{"compound": "C5 Nb2 Ta1 V2", "space_group": "#12", "system": "neutral point defect H_{i}, 30-atom cell", "method": "DFT (r2SCAN)", "density of states within about 0.4 eV of the Fermi energy [states/eV per atom]": 0.386}
{"compound": "Cu1 Ni4 Pt5", "space_group": "#123", "method": "DFT (PBEsol)", "density of states within about 0.4 eV of the Fermi energy [states/eV per atom]": 1.376, "spin polarisation in the vicinity of the Fermi level [%]": -31.28, "largest local magnetic moment (spin contribution) [μ_B]": 0.739}